Calculated properties

PET-OMat-S (machine-learned potential) gives a (010)-oriented surface of LaY2RhPd2Sn3 (Amm2, no. 38) (12.9 Å thick film) a γ_surf of 1.1 J m-2.
r²SCAN gives neutral interstitial N (N_i) in VNi2Al3 (P4/mmm, no. 123) (24-atom supercell, referenced to the pure elements) (remark: doubtful: two programs disagree under PBEsol) a defect formation enthalpy ΔHf of -1.7 eV.
N12 predicts that PdCu5Ag3 (Imm2, no. 44) has a computed energy band gap of 0.0 eV.
SevenNet-0 (machine-learned potential) gives AuGaS2 (R-3m) (remark: without LO-TO splitting) a maximum zone-center phonon frequency (no LO-TO splitting) of 364 1/cm.
DFT-LDA predicts that Sc5CuS8 (F-43m, no. 216) (remark: doubtful: it includes the strain energy of another functional's geometry) has a heat of formation of -1.9 eV/atom.
GGA-PBEsol gives the (100) surface of BaIn3Bi (I4mm) (4.9 Å film) (remark: doubtful: the cells may differ in a second way, such as a distortion that only some of them made, so their differences needn't come from the stated change) a WF of 3.5 eV.
r²SCAN predicts that a (10-11)-oriented surface of LaGa2Si2 (P-3m1, no. 164) (13.0 Å thick film) has a mean density of states in a window of roughly ±0.2 eV centred on EF of 0.309 states/eV per atom.
GGA-PBEsol predicts that a (110)-oriented surface of Fe6Co (I4/mmm, no. 139) (5.9 Å thick film) has a mean density of states in a window of roughly ±0.2 eV centred on EF of 1.000 states/eV per atom, a spin polarization P close to the Fermi level of -31.08 % and a maximum local spin moment of 2.740 Bohr magnetons.
HSE gives a (110)-oriented surface of PdAu2Sn2Sb2 (C2/m, no. 12) (11.8 Å thick film) a mean density of states in a window of roughly ±0.2 eV centred on EF of 0.295 states/eV per atom.
r²SCAN+D3(BJ) predicts that In3GaSe3S (Pm, no. 6) has a volume of 28 Å^3/atom.
r²SCAN predicts that a (010)-oriented surface of LaAsP (P2_1/c, no. 14) (13.4 Å thick film) has an average nearest-neighbor distance ⟨dNN⟩ of 2.559 Å, a geometric slab thickness excluding atomic radii of 11.70 Å and a shortest interatomic distance of 2.302 Å.
r²SCAN predicts that Bi2MnNiO6 (P21/c) has an a of 5.358 Å, a cell parameter along the b axis of 5.588 Å and a cell length c of 9.347 Å.